## Ba4GeS5 (I4)
HSE06 hybrid DFT results
average electron effective mass: 0.47 mₑ

## B2Ga2Al3P7 (R3m)
GGA-PBEsol results
cell volume per atom: 17.8 A^3/atom

## HfTi2 (P6/mmm), on the lattice of HfZr2
GGA-PBEsol results
bulk resistivity × MFP, basal plane: 20.17 10⁻¹⁶ Ω m²
ρλ figure of merit for c-axis transport: 25.66 10⁻¹⁶ Ω m²

## NiPt (R-3m)
HSE06 hybrid DFT results
calculated band gap: 0.00 eV
experiment: Pt0.5Ni0.5 (alloy, disordered fcc, Fm-3m): band gap 0 eV (a metal, no gap)